Computed values

DFT-r2SCAN predicts that ordered Mg0.5Zn0.5Se0.5S0.5 [P3m1, No. 156] (300 K) has a frequency below which heat is carried in 100 nm grains (50%) of 65 cm-1 and a frequency below which heat is carried in 100 nm grains (90%) of 110 cm-1.
HSE06 + SOC predicts that p-type transport in RbAu(SeO4)2 [C2/m, No. 12] (remark: The holes are so heavy that they may hop rather than move in bands, which the calculation assumes) has a Seebeck coefficient at 600 K (doping 1e+18 per cm³) of 792 μV/K, a Seebeck coefficient at 600 K (doping 1e+19 per cm³) of 594 μV/K, a Seebeck coefficient at 600 K (doping 1e+20 per cm³) of 395 μV/K and a Seebeck coefficient at 600 K (doping 1e+21 per cm³) of 191 μV/K.
r2SCAN + SOC predicts that conduction-band electrons in LaYZn2As2O2 [P4mm, No. 99] has a Seebeck coefficient at 600 K (doping 1e+18 per cm³) of -461 μV/K, a Seebeck coefficient at 600 K (doping 1e+19 per cm³) of -269 μV/K, a Seebeck coefficient at 600 K (doping 1e+20 per cm³) of -119 μV/K and a Seebeck coefficient at 600 K (doping 1e+21 per cm³) of -70 μV/K.
r2SCAN+U gives Ni2As2O7 [P1, No. 1] a magnetic moment of 0.00 μB/atom.
HSE06 + SOC gives p-type transport in BaSrCaMgSi2O8 [P3m1, No. 156] a highest power factor over relaxation time (300 K) of 23 ×10¹⁰ W/(m K² s), a highest power factor over relaxation time (600 K) of 32 ×10¹⁰ W/(m K² s) and a highest power factor over relaxation time (900 K) of 36 ×10¹⁰ W/(m K² s).
DFT-r2SCAN gives Mg2Sn3O8 [C2/m, No. 12] (300 K) a cubic forces at classical thermal displacements percent of harmonic of 15, a four phonon percent of heat carrying phonons scattering of 4 and a tunnelling percent of conductivity of 3.
r2SCAN+rVV10 predicts that YAgTeSe [P2_1, No. 4] has a rms displacement at 298 K (Te, a) of 0.107 Å, a rms displacement at 298 K (Te, b) of 0.107 Å, a rms displacement at 298 K (Te, c) of 0.105 Å, a rms displacement at 298 K (Se, a) of 0.105 Å, a rms displacement at 298 K (Se, b) of 0.107 Å and a rms displacement at 298 K (Se, c) of 0.110 Å.
r2SCAN+rVV10 predicts that SrCa2P2 [P-3m1, No. 164] has a vibrational free energy (50 K) of 33 meV/atom, a vibrational free energy (100 K) of 30 meV/atom, a vibrational free energy (200 K) of 12 meV/atom, a vibrational free energy (298 K) of -16 meV/atom, a vibrational free energy (600 K) of -145 meV/atom and a vibrational free energy (1000 K) of -376 meV/atom.
r2SCAN + SOC predicts that MgHgSi2As4 [I-4] (remark: The undoped crystal's own electrons and holes change the coefficient by 10 μV/K or more up to 10¹⁸ per cm³ at 900 K, and the second set's often at heavier doping and lower temperature too. Those values hang on the gap, and on giving electrons and holes the same relaxation time. r2SCAN usually makes a gap too narrow. HSE06 gives these bands a gap of 1.46 eV) has a undoped conductivity over relaxation time (a, 600 K) of 0.00011 ×10¹⁸ per Ω m s, a undoped conductivity over relaxation time (a, 900 K) of 0.0094 ×10¹⁸ per Ω m s, a undoped conductivity over relaxation time (c, 600 K) of 6.7e-05 ×10¹⁸ per Ω m s and a undoped conductivity over relaxation time (c, 900 K) of 0.0054 ×10¹⁸ per Ω m s.
DFT-r2SCAN predicts that VRuAs [F-43m, No. 216] has a mean longitudinal polar phonon of 41 meV.
DFT-r2SCAN gives zinc-blende GeSi [F-43m] a mean static permittivity of 13.0, a mean polar phonon of 51 meV and a mean phonon of 33 meV.
r2SCAN + SOC gives holes in Sc2HfS5 [Cmcm] a Seebeck coefficient at 300 K (doping 1e+18 per cm³) of 471 μV/K, a Seebeck coefficient at 300 K (doping 1e+19 per cm³) of 276 μV/K, a Seebeck coefficient at 300 K (doping 1e+20 per cm³) of 110 μV/K and a Seebeck coefficient at 300 K (doping 1e+21 per cm³) of 33 μV/K.